Computed values

| Crystal | Symmetry | Case | Functional | Remark | Result |
|---|---|---|---|---|---|
| Nb2S2SeTe | P3m1 | - | rev-vdW-DF2 | - | computed VBM–CBM gap 0.00 eV |
| In4GaP5 | Cm | -1.5% biaxial strain in the (010) plane | LDA | - | mean atomic volume 23.2 Å³/atom |
| NbCu | R-3m | - | PBE | - | E_f 0.25 eV per atom |
| α-bismuth ferrite | - | +1.5% biaxial strain in the (0001) plane, other dimensions held | PBE+U | - | computed direct band gap 2.194 eV |
| ScInO3 | R3c | - | r2SCAN+D3(BJ)-ATM | - | bulk modulus B_0 185 GPa |
| SnPbGeSiO8 | P2 | - | PBE | - | E_f -1.55 eV per atom |
| InSbSeTe2 | R3m | - | PBE | doubtful: it includes the strain energy of another functional's geometry | E_f -0.24 eV per atom |
| InGaAlN3 | Cmc21 | - | r2SCAN+rVV10 | doubtful | orientationally averaged effective hole mass (harmonic average) 0.591 m₀ |